The band of the rock of GeH3 bonded to Ge (2 modes per cell) at the reacting site before the step GeH3* → GeH* + H2(g) (at the two atoms of one dimer (Ge-GeH3 and Ge-H)) on Si(001)-(2×1) surface terminated with hydrogen except at the reaction site (2.4 nm² cell) was studied in GGA-PBEsol, where its harmonic wavenumber (intensity-weighted mean) equals 438 cm-1.
Gallium-site zirconium (Zr_Ga) in beta-gallium(III) oxide (in its lowest form at each charge) was studied in r²SCAN (remark: not checked against measurements), where its lowest principal value of the elastic dipole (positive if it expands the crystal) (charge +1, Fermi level at the valence band top) equals 8.2 eV, its middle principal value of the elastic dipole (positive if it expands the crystal) (charge +1, Fermi level at the valence band top) equals 9.3 eV and its highest principal value of the elastic dipole (positive if it expands the crystal) (charge +1, Fermi level at the valence band top) equals 11.1 eV.
The reaction MoCl5 → MoCl5* (between the inhibitors) at a full inhibitor layer of butanal (bound by butanal → C4H7O* + ½ H2; 5.9 per nm²) on clean Mo(110) surface (1.54 nm² cell) was studied in optB88-vdW//r2SCAN+rVV10 (remark: not checked against measurements; the inhibitors move aside, over an unknown barrier), where its reaction energy (from the separated reactants to the adsorbed products) equals -1.70 eV.
Within r2SCAN on r2SCAN+rVV10 geometries, intact adsorbed EtOH on clean Co(0001) surface (coverage 1.19 per nm²) is found to have a work function with the adsorbate of 3.83 eV.
Dichlorobis(cyclopentadienyl)hafnium adsorbed on a full inhibitor layer of (dimethylamino)trimethylsilane (bound by SiMe3(NMe2) + H* → SiC3H9* + C2H7N; 2.5 per nm²), less one molecule per cell, on amorphous HfO2 surface with an OH density of 6.7 nm⁻² (1.19 nm² cell) was studied in optB88-vdW//r2SCAN+rVV10 (remark: not checked against measurements; one patch of a glass that a learned potential made), where its molecular adsorption energy (negative if bound) equals -1.31 eV.
monoclinic ZrO2 of space group P21/c doped with Y (3.12% of cation sites) and Sc (3.12% of cation sites), compensated by vacancies on 1.56% of O sites (stress-free, one quasi-random Zr30YScO63 cell) was studied in r²SCAN (remark: not checked against measurements), where its mean optical permittivity equals 4.78.
cation–anion codoped Pca2₁ Hf0.5Zr0.5O2 (Y on 3.12% of cation sites, H on 1.56% of anion sites) (stress-free, one quasi-random Zr16Hf15YO63H cell) was studied in HSE, where its mean static permittivity (at fixed strain) equals 22.7, its static permittivity along the long axis a (at fixed strain) equals 19.5, its static permittivity along b (at fixed strain) equals 24.3 and its static permittivity along the polar axis c (at fixed strain) equals 24.1.
Within GGA-PBEsol, Co-for-Al substitution at the Σ5 (310)[001] STGB of θ-CuAl2 (one solute atom per 0.91 nm²) (remark: not checked against measurements) is found to have a segregation energy from a substitutional site in bulk CuAl2 (negative if bound) (most stable site) of -1.08 eV.
Al-substituted rutile TiO2 (8-f.u. supercell, 2 Al_Ti, 1 oxygen vacancy) (lowest arrangement found, (101) film clamped to the lattice of MoO2, space group P1) was studied in HSE06 on r2SCAN+rVV10 geometries (remark: not checked against measurements), where its calculated band gap equals 3.9 eV.
Within rev-vdW-DF2, monolayer HfS2 supported by a polar CuInP2S6 monolayer (√3×√3 on 1×1 cells, rotated by 30°, the polar layer strained to fit, the polar layer's dipole away from HfS2, which lies on its side without the Cu) (remark: not checked against measurements) is found to have a calculated band gap of 1.2 eV.
the gas-phase dissociative electron attachment e⁻ + Zn(iBu) → Zn + iBu⁻ was studied in r2SCAN-D4//ωB97X-D3(BJ) (remark: not checked against measurements), where its thermochemical threshold energy at 0 K equals 0.67 eV.
Within LAK on r2SCAN geometries, an O atom (bonded to 2 Ga and 1 Zn; 3.21 Å from the defect) at an O vacancy holding one H (charge +1; as H on metal; the missing O was bonded to 1 In and 2 Zn; nearest metals Zn at 1.8 Å, Zn at 1.9 Å, In at 2.8 Å, Zn at 2.8 Å and Zn at 3.3 Å) in amorphous mixed oxide of indium, gallium and zinc in the atomic proportions 1:1:2 (remark: such values missed their lab check; a learned potential made the glass) is found to have a quadrupole coupling C_Q of ¹⁷O of 3.60 MHz.
the gas-phase reaction RuO4 + B(OH)(OSiH3)2 → RuO3(OB(OSiH3)2)(OH) (second reactant: a molecular model of boron's hydroxyl; surface modeled: silica) was studied in ωB97X-D3(BJ), where its Hirshfeld charge on the Ru in the first reactant equals 1.07 e, its H-O distance (reacting bond in the second reactant) equals 0.96 Å and its H-O Mayer bond order (reacting bond in the second reactant) equals 0.91.
Within r²SCAN, F on O's site next to a vacancy of O in MgO in Fm-3m (charge +1) (remark: leaves out electrons in basins with no nucleus) is found to have a Bader charge of Mg (mean over 2 atoms 1.6 Å from the defect's centre) of 1.62 e, a Bader charge of O (mean over 2 atoms 2.6 Å from the defect's centre) of -1.68 e, a Bader charge of Mg (mean over 4 atoms 2.6 Å from the defect's centre) of 1.65 e, a Bader charge of Mg (mean over 4 atoms 3.4 Å from the defect's centre) of 1.65 e, a Bader charge of O (mean over 4 atoms 3.9 Å from the defect's centre) of -1.66 e and a Bader charge of O (one atom 4.4 Å from the defect's centre) of -1.66 e.
Within r²SCAN, an O vacancy (charge +1; the missing O was bonded to 1 In and 2 Zn; nearest metals Zn at 1.8 Å, In at 2.1 Å, Zn at 2.5 Å, In at 3.5 Å and In at 3.5 Å) in a-In-Zn-O (cation ratio In:Zn = 2:1) (remark: not checked against measurements; a learned potential made the glass; this form is never the stable one in HSE06) is found to have a standard deviation of the whole ESR pattern from In, Ga and H hyperfine splittings of 235.1 mT, a standard deviation of the whole ESR pattern from In, Ga and H hyperfine splittings (without the nucleus that adds most) of 5.9 mT and a participation ratio of the spin (as a share of a cell of about 170 atoms) of 0.048.
Within TASK on r2SCAN geometries, 4H-SiC (P63mc) with Ga on 6.25% of the C sites (3.0×10²¹ cm⁻³) (periodic array of neutral dopants, site beside 4 Si (hexagonal), at the undoped r2SCAN lattice, site symmetry 3m, no spin-orbit coupling) (remark: not checked against measurements; another form is close in energy, and other methods may prefer it; the conduction band edge is ill-defined) is found to have a shift on doping of the lowest level into which the conduction band edge splits (minority spin) of -0.463 eV, a spectral weight of the lowest level into which the conduction band edge splits (minority spin) of 16 %, a shift on doping of the second-lowest level into which the conduction band edge splits (minority spin) of -0.189 eV, a spectral weight of the second-lowest level into which the conduction band edge splits (minority spin) of 8 %, a shift on doping of the third-lowest level into which the conduction band edge splits (minority spin) of 0.026 eV and a spectral weight of the third-lowest level into which the conduction band edge splits (minority spin) of 10 %.
Within HSE06 (relaxed in HSE06), F_O in amorphous In-Zn oxide (In:Zn = 1:5) (at an O site originally bonded to Zn at 1.93 Å, Zn at 1.99 Å, Zn at 2.04 Å, Zn at 2.07 Å, Fermi level at the conduction band minimum, against ½F2 and ½O2) (remark: a learned potential made the glass; not checked against measurements; one site in one model) is found to have a formation energy (charge +1) of -1.29 eV.
the gas-phase dissociative ionization e⁻ + GaH → Ga⁺ + H + 2 e⁻ was studied in PBE0-D3(BJ)//ωB97X-D3(BJ) (remark: not checked against measurements), where its thermochemical threshold energy at 0 K equals 8.72 eV.
The etch step (*Si)2(*SiH)GeH + Cl2(g) → (*Si)2GeHCl + *SiHCl (Cl2 breaking the Ge-Si dimer bond) on Si0.5Ge0.5(100) (2×1) reconstruction with one H on each atom of the dimers (at a site where one Ge atom starts bonded to H at 1.54, Si at 2.40, Si at 2.41, Si at 2.44 Å, 1.22 nm² cell) was studied in transition-state theory on r2SCAN+rVV10 (remark: this method missed its lab check on barriers; a lower path may exist; one random arrangement of the alloy), where its log10 of the rate of crossing the barrier in s⁻¹ (from the gas at 1 Torr, per free site, 25 °C) equals 1.6, its log10 of the rate of crossing the barrier in s⁻¹ (from the gas at 1 Torr, per free site, 250 °C) equals 2.2, its log10 of the rate of crossing the barrier in s⁻¹ (from the gas at 1 Torr, per free site, 600 °C) equals 2.6, its log10 of the rate constant of crossing the barrier in s⁻¹ (from the adsorbed state, 25 °C) equals 7.4, its log10 of the rate constant of crossing the barrier in s⁻¹ (from the adsorbed state, 250 °C) equals 9.5 and its log10 of the rate constant of crossing the barrier in s⁻¹ (from the adsorbed state, 600 °C) equals 10.7.
A free-standing 0.56 nm diameter [010] nanowire of TiSi in Pnma (6 atoms per repeat, as Ti3Si3) was studied in r²SCAN (remark: magnetic here, unlike the bulk, perhaps spuriously), where its largest atomic magnetic moment equals 1.10 μB, its lowest atomic magnetic moment (negative if opposed to the largest) equals -0.25 μB and its net sum of the atomic magnetic moments (per 6-atom cell) equals 1.39 μB.
Si–O bond cleavage in Si(OH)3-OSiH3 (a cluster model of SiO2) by OH⁻ in aqueous solution (no further explicit waters, etchant at 1 mol/L, associative path) was studied in ωB97M-V/SMD//B3LYP-D4 (remark: this method missed its lab check; with so few waters the separated reactants lie too high, so the etchant seems too reactive), where its Gibbs energy barrier at 25 °C (largest rise from the reactants or any minimum reached first) equals 52.8 kJ/mol and its log10 of the Eyring rate per bond in s⁻¹ (25 °C, 1 mol/L of etchant) equals 3.5.
An O atom (bonded to 1 Ga and 3 Zn; 3.99 Å from the defect) at an O vacancy holding two H (charge +2; as one H on metal and a hydroxyl; the missing O was bonded to 2 In, 1 Ga and 1 Zn; nearest metals Ga at 1.9 Å, Zn at 2.1 Å, In at 2.3 Å, In at 2.5 Å and Zn at 3.3 Å) in amorphous InGaZnO4 quenched at 3 K/ps was studied in r²SCAN (remark: not checked against measurements; a learned potential made the glass; without the cell's charged background, about 0.2 eV higher per unit of positive charge; with the core hole its sign may differ), where its initial-state O 1s binding-energy shift (relative to its element's mean in the defect-free film) equals -0.36 eV and its initial-state O 1s binding-energy shift (relative to the same atom without the defect) equals 0.04 eV.
An O atom (neighbours Zn at 1.88 Å (which has 4 O), Ga at 1.90 Å (4 O), Zn at 1.96 Å (4 O), Zn at 2.04 Å (4 O)) in amorphous In-Ga-Zn oxide (In:Ga:Zn = 5:1:3) (defect-free, quenched sample 2, 1 eV broadening, energy scale calibrated to ZnO's measured peak) was studied in LAK with a full core hole on r2SCAN geometries (remark: such values missed their lab check; a learned potential made the glass), where its onset of the O K-edge absorption (where the cross-section reaches 0.25 Mb) equals 533.01 eV, its centroid of the O K-edge absorption (over 528 to 548 eV) equals 538.84 eV, its peak energy of the O K-edge absorption (1st of 3 peaks) equals 535.5 eV, its peak energy of the O K-edge absorption (2nd of 3 peaks) equals 541.4 eV and its peak energy of the O K-edge absorption (3rd of 3 peaks) equals 545.2 eV.
The reaction O-H* + HfI4 → O-HfI3* + HI on Cu2O(100) surface bearing 5.6 bridging OH groups per nm², representing the native oxide of copper (1.43 nm² cell) was studied in optB88-vdW//r2SCAN+rVV10 (remark: not checked against measurements), where its reaction energy (from the separated reactants to the adsorbed products) equals -0.94 eV, its reaction energy (from the separated reactants to the separated products) equals -0.78 eV, its reaction energy (from the separated reactants to the separated products, with the surface annealed) equals -1.01 eV and its desorption energy of the gaseous product equals 0.16 eV.